| crystal | space group | theory | remark | highest-frequency Γ mode without LO–TO splitting [cm-1] | measured |
|---|---|---|---|---|---|
| Au2AgSn intermetallic | P-6m2 | MACE-MPA-0 (machine-learned potential) | without LO-TO splitting | 146 | - |
| tin iridium oxide SnIrO4 | I41md | MACE-MPA-0 (machine-learned potential) | without LO-TO splitting | 687 | - |
| LuScPt2Bi2 | R3m | PET-OMAD-S (machine-learned potential) | without LO-TO splitting | 215 | - |
| YScInN3 | I4mm | GGA-PBE | without LO-TO splitting | 564 | - |
| In4Ga2TeSe5 | Cm | PET-OMat-S+D3(BJ) (machine-learned potential) | without LO-TO splitting | 249 | - |
| Ga3B2As4Sb | R3m | MACE-MPA-0+D3(BJ) (machine-learned potential) | without LO-TO splitting | 481 | - |
| VPtNi intermetallic | Imm2 | PET-OMat-S (machine-learned potential) | without LO-TO splitting | 240 | - |
| Pt2GeSi | Pmn21 | PET-OMat-S (machine-learned potential) | without LO-TO splitting | 384 | - |
| GeSb2Se2Te2 | R-3m | MACE-MPA-0 (machine-learned potential) | without LO-TO splitting | 163 | - |
| YScN2 | C2/m | PET-MAD-S 1.6 (machine-learned potential) | without LO-TO splitting | 614 | - |
| yttrium niobate | P2/c | MACE-MPA-0 (machine-learned potential) | without LO-TO splitting | 756 | YNbO4 (M fergusonite (monoclinic), C2/c): highest zone-centre phonon = 832 cm⁻¹ (Raman-active modes only, Raman spectroscopy) |
| GeSb2S2Te2 | R3m | LDA | without LO-TO splitting | 244 | - |